DFT results

Task: estimate the DFT-r2SCAN result for Ni$_{3}$Ga [I4/mmm].
Answer: bulk modulus K 204 GPa

Task: estimate the PET-OMat-S (machine-learned potential) result for Rb$_{2}$PbTe$_{2}$ [Ibam] ((001) plane strained biaxially by +0.75%).
Answer: elastic strain energy 0.411 meV atom⁻¹ and mean in-plane normal stress in the tension-positive convention 0.178 GPa